DFT results

- CaPdCuGa(11-20) (space group R3m), film thickness 8.6 Å: r2SCAN calculated Eg 0.00 eV
- TaW2MoP4(11-20) (space group P-6m2), film thickness 8.1 Å: HSE06 calculated Eg 0.00 eV
- HfPt4S2Se8 (space group Cm), sheet, 2 layers: LDA calculated Eg 0.40 eV
- Pt2PdTe6, (11-20)-oriented slab, ~10 Å thick ({10-10} of the parent hexagonal lattice): HSE06 calculated Eg 0.00 eV